When ion-pair production in the gas phase (e + AsH2(SiH3) → SiH3⁺ + AsH2⁻ + e) is calculated with ωB97M-V//ωB97X-D3(BJ) (remark: not checked against measurements), the Eth (thermochemical, 0 K) is 9.55 eV.
When the reaction O-H* + HfCpCl3 → O-HfCl3* + CpH (HfCpCl3 = trichloro(cyclopentadienyl)hafnium) on amorphous WO3, OH coverage 4.1 nm⁻² (native WOx model) (1.46 nm² of surface per supercell) is calculated with r2SCAN+rVV10 (remark: one patch of a glass that a learned potential made), the Hf–O bond length of the newly formed bond in the product is 2.20 angstrom.
When Cl on O's site in amorphous In-Ga-Zn oxide (In:Ga:Zn = 1:1:2) (mean over sites, Fermi level at the conduction band minimum, against ½Cl2 and ½O2) is calculated with DFT-r2SCAN (remark: a learned potential made the glass; not checked against measurements; some of its traps are shallow in r2SCAN, and may ionise in a larger cell), the formation energy in charge state -1 is 3.22 eV.
When Mo_i in monoclinic HfO2 (charge +2, spin 1, about Ci symmetry, nucleus: Hf with 7 O at 2.03 to 2.23 Å, 3.83 Å from the atom with the most spin, mean of 2 alike) is calculated with PBEsol on HSE06 geometries (remark: the ground state is unsure), the net spin within the atom's Voronoi cell is 0.007 electrons.
When a surface O atom (bonded to Si, and to Si of the adsorbate; 0.3 Å below the adsorbate-free surface's top heavy atom; one of 2 alike) beside the adsorbed product of the step O-H* + O-SiMe2(NMe2)* → (O)2SiMe2* + HNMe2 (earlier: SiMe2(NMe2)2 binds at O-H and loses NMe2 as HNMe2) on amorphous SiO2 with 4.1 OH per nm² (coverage 0.69 per nm²) is calculated with r2SCAN+rVV10 (remark: one small patch, and a learned potential made the glass; the surface is metastable, as it has a lower form; the product may have lower forms), the d(O–Si) is 1.62 angstrom and the length of the O-Si bond to the adsorbed species is 1.65 angstrom.
We ran PBE0-D3(BJ)//ωB97X-D3(BJ) on the gas-phase dissociative electron attachment e⁻ + Ti(NHMe)4 → Ti(NHMe)3 + NHMe⁻ (remark: not checked against measurements) and found that its Eth (thermochemical, 0 K) is 3.08 eV.
We ran G0W0 from r2SCAN + r2SCAN+rVV10 relaxation energies on B on Ge's site in α-GeSe (Pnma) (remark: not converged with the cell's size; not checked against measurements) and found that its ε(+/-) − Ev is 1.06 eV.
When a Ga atom (bonded to 4 O at 1.85 to 1.91 Å) in amorphous In-Ga-Zn oxide (In:Ga:Zn = 4:1:1) (defect-free, quenched sample 2) is calculated with LAK on r2SCAN geometries (remark: such values missed their lab check; a learned potential made the glass), the ⁷¹Ga QCC (C_Q) is 31.6 MHz.